First-principles data

crystal & case & method & remark & d_min(Si–N) [Å] & longest Si–N bond [Å] \\
\hline
amorphous Si3N4 (NH2: 4.3 nm⁻², NH: 4.3 nm⁻²) & surface Si atom (bonded to 4 N; 2.6 Å below the surface's top heavy atom; one of 12 alike) & r2SCAN+rVV10 & one small patch, and a learned potential made the glass; the surface is metastable, as it has a lower form & 1.71 & 1.78 \\